DFT results

Q: What does harmonic transition-state theory on r2SCAN+rVV10//rev-vdW-DF2 give for SiH3Br(ads) → SiH3(ads) + Br(ads) on the Mo(111) surface (remark: the same calculation in rev-vdW-DF2 missed its lab check on barriers; it probably has a faster way to split; no saddle was found on the path)?
A: The log10 kf(200 °C) in s⁻¹ is 12.9, the log10 kf(300 °C) in s⁻¹ is 13.0, the log10 kf(400 °C) in s⁻¹ is 13.1, the lg(k_rev/s⁻¹) at 300 °C, site-normalised, unit coverages is -8.0 and the log10 of the reactive sticking probability at 300 °C is 0.0.